First-principles data

With DFT (r2SCAN), we obtain for TiV₂WSi₂ (#6) a lattice parameter a of 4.264 Å, a lattice parameter b of 3.269 Å, a unit cell dimension c of 6.345 Å, a density ρ of 7.763 g/cm^3, a ⟨d_NN⟩ of 2.502 Å and an average distance from W to its 14 nearest neighbors of 2.824 Å.
Calculations on a bismuth substitutional on tungsten (next to 5 S and 1 Te) in a sheet of W₂S₃Te (1 in every 12 substituted) with hybrid DFT (HSE06) yield a lattice parameter a of 3.329 Å, a lattice parameter b of 5.739 Å, a vertical distance between the top and bottom atoms of 3.569 Å, an average bond length at the dopant site (6 nearest neighbors) of 2.774 Å and an areal strain based on area per atom of 5.384 %.
Calculations on Au₄Cu (#139) with DFT (r2SCAN) yield a lattice parameter a of 2.882 Å and a unit cell dimension c of 19.66 Å.
With DFT (r2SCAN), we obtain for a bromine substitutional on sulfur in PtSbS (#198) (1 in every 8 substituted) a lattice parameter a of 6.290 Å, an average bond length at the dopant site (4 nearest neighbors) of 2.751 Å and a relative change in mean atomic volume of 2.274 %.
Calculations on a germanium substitutional on tin in L12 Pt₃Sn (1 in every 8 substituted) with DFT (r2SCAN) yield a lattice parameter a of 4.014 Å, an average bond length at the dopant site (12 nearest neighbors) of 2.810 Å and a relative change in mean atomic volume of -0.809 %.
Calculations on a sodium substitutional on strontium in SrAg₅ (#216) (1 in every 4 substituted) with DFT (r2SCAN) yield a lattice parameter a of 7.900 Å, an average bond length at the dopant site (16 nearest neighbors) of 3.248 Å and a relative change in mean atomic volume of -1.707 %.
With DFT (r2SCAN), we obtain for Al substituting for Sn (site 2 of 2) in AgSn2As3 (Cc) (1 in 12) a lattice parameter a of 7.357 Å, a lattice parameter b of 12.87 Å, a unit cell dimension c of 7.322 Å, an average bond length at the dopant site (4 nearest neighbors) of 2.481 Å and a relative change in mean atomic volume of -1.509 %.
With DFT (r2SCAN), we obtain for a titanium substitutional on yttrium in Y₃MoO₆ (#148) (16.7% Ti-doped) (remark: doubtful) a lattice parameter a of 9.386 Å, a unit cell dimension c of 10.70 Å, an average bond length at the dopant site (6 nearest neighbors) of 2.127 Å and a relative change in mean atomic volume of -3.821 %.